First-principles data

cubic gallium arsenide, H interstitial complexed with an As vacancy defect, charge -1, spin 1/2, about C1 symmetry, nucleus: As with 4 Ga at 2.44 to 2.49 Å, 2.49 Å from the atom with the most spin / HSE06 (remark: this charge is never the stable one; the isotropic part lacks core polarization; in a test radical the isotropic part was over 25% off the all-electron value) / isotropic ⁷⁵As hyperfine coupling a: 168 MHz / axial ⁷⁵As hyperfine coupling b (A∥ = a + 2b): 23.8 MHz